DFT results

amorphous In-Zn oxide (In:Zn = 1:2), Zn atom (bonded to 4 O at 1.95 to 2.11 Å), defect-free, quenched sample 1
functional: LAK on r2SCAN geometries
remark: such values missed their lab check; a learned potential made the glass
QCC C_Q for Zn-67: 22.3 MHz

amorphous InGaZnO4, Zn atom (bonded to 4 O; 3.11 Å from the defect) at an O vacancy holding one H (charge +1; as H on metal; the missing O was bonded to 1 In and 2 Ga; nearest metals Ga at 1.9 Å, Ga at 2.1 Å, In at 2.3 Å, Zn at 2.8 Å and Zn at 3.1 Å)
functional: LAK on r2SCAN geometries
remark: such values missed their lab check; a learned potential made the glass; includes a lasting rearrangement of the glass
QCC C_Q for Zn-67: -25.9 MHz

amorphous In-Ga-Zn oxide (In:Ga:Zn = 1:3:6), Zn atom (bonded to 3 O; to 4 O without the defect; 2.36 Å from the defect) at an O vacancy holding one H (charge -1; as H on metal; the missing O was bonded to 1 In, 1 Ga and 1 Zn; nearest metals Ga at 2.1 Å, Zn at 2.3 Å, Zn at 3.1 Å, In at 3.4 Å and Zn at 3.5 Å)
functional: LAK on r2SCAN geometries
remark: such values missed their lab check; a learned potential made the glass; it may ionize in a larger cell; metals trap two of the electrons, and in HSE06 such forms are almost never as stable as charge +1
QCC C_Q for Zn-67: 49.2 MHz

amorphous Ga-Zn oxide (Ga:Zn = 1:1), Zn atom (bonded to 5 O; to 4 O without the defect; 3.53 Å from the defect) at interstitial H (charge -1; as a hydroxyl; nearest metals Zn at 2.5 Å, Ga at 2.6 Å, Zn at 2.6 Å, Zn at 2.6 Å and Zn at 2.6 Å)
functional: HSE06 on r2SCAN geometries
remark: such values missed their lab check; a learned potential made the glass; it may ionize in a larger cell; metals trap two of the electrons, and in HSE06 such forms are almost never as stable as charge +1; includes a lasting rearrangement of the glass
QCC C_Q for Zn-67: 14.6 MHz

amorphous In-Zn oxide (In:Zn = 1:3), Zn atom (bonded to 4 O at 1.94 to 2.06 Å), defect-free, quenched sample 2
functional: LAK on r2SCAN geometries
remark: such values missed their lab check; a learned potential made the glass
QCC C_Q for Zn-67: -17.3 MHz

amorphous In-Zn mixed oxide with a molar In-to-Zn ratio of 1:1, Zn atom (with a share of the trapped electrons; neighbours O at 1.93, 1.95 and 2.02 Å; nearest metal In at 2.64 Å; 2.88 Å from the defect) at interstitial H (charge -1; as a hydroxyl; nearest metals Zn at 2.4 Å, Zn at 2.6 Å, Zn at 2.7 Å, Zn at 2.7 Å and Zn at 2.9 Å)
functional: HSE06 on r2SCAN geometries
remark: such values missed their lab check; a learned potential made the glass; it may ionize in a larger cell; metals trap two of the electrons, and in HSE06 such forms are almost never as stable as charge +1; includes a lasting rearrangement of the glass
QCC C_Q for Zn-67: 10.9 MHz
EFG asymmetry parameter η: 0.24

amorphous In-Ga-Zn oxide (In:Ga:Zn = 3:1:2), Zn atom (bonded to 5 O; 2.94 Å from the defect) at interstitial H (charge -1; as H on metal; nearest metals Ga at 1.8 Å, In at 1.8 Å, Zn at 2.9 Å, In at 3.0 Å and In at 3.3 Å)
functional: r2SCAN
remark: such values missed their lab check; a learned potential made the glass; usually not the lowest form at this charge; the sign means little, as η is near 1
QCC C_Q for Zn-67: 19.4 MHz
EFG asymmetry parameter η: 0.96

amorphous In-Ga-Zn oxide (In:Ga:Zn = 2:1:1), Zn atom (bonded to 4 O at 1.91 to 2.01 Å), defect-free, quenched sample 3
functional: LAK on r2SCAN geometries
remark: such values missed their lab check; a learned potential made the glass
QCC C_Q for Zn-67: -17.3 MHz

amorphous In-Zn oxide (In:Zn = 1:5), Zn atom (neighbours O at 1.93, 1.94, 1.95 and 2.09 Å; nearest metal Zn at 2.68 Å; 3.91 Å from the defect) at interstitial H (charge +1; as a hydroxyl; nearest metals Zn at 2.4 Å, Zn at 2.5 Å, Zn at 2.6 Å, Zn at 2.6 Å and Zn at 2.7 Å)
functional: LAK on r2SCAN geometries
remark: such values missed their lab check; a learned potential made the glass; includes a lasting rearrangement of the glass
QCC C_Q for Zn-67: 17.1 MHz
EFG asymmetry parameter η: 0.41

amorphous In-Ga-Zn oxide (In:Ga:Zn = 1:1:2), Zn atom (neighbours O at 1.83, 1.85 and 1.99 Å; nearest metal Ga at 2.75 Å; 2.39 Å from the defect) at an O vacancy (charge +2; the missing O was bonded to 1 Ga and 2 Zn; nearest metals Zn at 2.4 Å, Zn at 2.5 Å, Ga at 3.0 Å, Zn at 3.6 Å and Zn at 3.6 Å)
functional: LAK on r2SCAN geometries
remark: such values missed their lab check; a learned potential made the glass; the sign means little, as η is near 1
QCC C_Q for Zn-67: 48.7 MHz
EFG asymmetry parameter η: 0.80

amorphous indium gallium zinc oxide with an atomic ratio of In:Ga:Zn = 4:2:3, Zn atom (bonded to 5 O at 1.96 to 2.47 Å), defect-free quenched configuration #6
functional: LAK on r2SCAN geometries
remark: such values missed their lab check; a learned potential made the glass
QCC C_Q for Zn-67: 13.0 MHz

amorphous indium gallium zinc oxide with an atomic ratio of In:Ga:Zn = 1:1:4, Zn atom (neighbours O at 1.93, 1.95 and 2.00 Å; H at 1.76 Å; nearest metal Zn at 3.08 Å; 1.76 Å from the defect) at an O vacancy holding one H (charge +1; as H on metal; the missing O was bonded to 1 In and 3 Zn; nearest metals Zn at 1.9 Å, Zn at 1.9 Å, Zn at 1.9 Å, In at 2.4 Å and Zn at 3.4 Å)
functional: LAK on r2SCAN geometries
remark: such values missed their lab check; a learned potential made the glass
QCC C_Q for Zn-67: 19.5 MHz
EFG asymmetry parameter η: 0.64